We ran rev-vdW-DF2 on the elementary step CHCHCHCHC* → CHCHC* + C2H2* over silicon-terminated ZrSi2(021) indexed with c < a < b and found that its C–C distance at the transition state (breaking bond) is 1.97 Å, its magnitude of the TS imaginary frequency with the slab atoms held fixed is 343 cm-1, its net charge on the adsorbate at the saddle point (Bader partitioning) is -3.23 e and its ZPE(TS) − ZPE(reactant state) is -0.08 eV. When CCHCHCHCHC* → 2 CHCHC* on Si-terminated Mo5Si3(110) is calculated with rev-vdW-DF2, the C–C distance at the transition state (breaking bond) is 2.24 Å, the magnitude of the TS imaginary frequency with the slab atoms held fixed is 413 cm-1, the net charge on the adsorbate at the saddle point (Bader partitioning) is -3.32 e and the ZPE(TS) − ZPE(reactant state) is -0.13 eV. When the elementary step CCHCCCHCHCC* + * → CHCCCHCHCC* + C* on Rh(100) is calculated with rev-vdW-DF2 (remark: close to its periodic image, so may depend on the cell's size), the C–C distance at the transition state (breaking bond) is 1.87 Å, the magnitude of the TS imaginary frequency with the slab atoms held fixed is 293 cm-1, the net charge on the adsorbate at the saddle point (Bader partitioning) is -1.27 e and the ZPE(TS) − ZPE(reactant state) is -0.04 eV.